Computed values

crystal; space group; theory; remark; highest Γ-point phonon frequency [cm^-1]
tetragonal Au3Pt4Sn; I4/mmm; MACE-MPA-0 (machine-learned potential); without LO-TO splitting; 151
orthorhombic Ge3NiS4; Pmmm; MACE-MPA-0 (machine-learned potential); without LO-TO splitting; 242
cubic Cu7In; Fm-3m; HSE; without LO-TO splitting; 241
orthorhombic Ge4Zr3; Cmcm; MACE-MPA-0 (machine-learned potential); without LO-TO splitting; 254